First-principles data

Formula	Symmetry	Method	Formation enthalpy [eV atom⁻¹]
W4Na3O12	Im-3	r2SCAN meta-GGA	-2.3
InGe3O3N3	P-31m	HSE06 hybrid DFT	-0.8
GaScCu2O4	P2/m	HSE06 hybrid DFT	-1.9
Pt3CuAg2	R-3m	r2SCAN meta-GGA	-0.1